The neutral Br self-interstitial (Brᵢ) in LiBrF₄ in I4̄ (supercell size: 48 atoms, reference: pure elements) was studied in LDA (remark: doubtful: it includes the strain energy of another functional's geometry), where its defect formation enthalpy ΔHf equals 1.18 eV.